Within r2SCAN+rVV10, NH3 adsorbed on a free sheet of graphene (coverage 0.77 per nm², intact) is found to have a minimum non-bonding separation of adsorbate H from surface C of 2.86 Å and a largest change in N-H bond length on adsorption of 0.001 Å.